DFT results

Within DFT-HSE06, Se-site As (As<sub>Se</sub>) (site 2 of 3) in Cd<sub>3</sub>ZnSSe<sub>3</sub> (P3m1, no. 156) (1 in 12) is found to have a calculated gap between filled and empty levels of 0.000 eV.

Within DFT-r2SCAN, the (110) surface of Ti5In4Ga (P4/mmm) (8.3 Å film) is found to have a surface energy of 1.40 J/m2.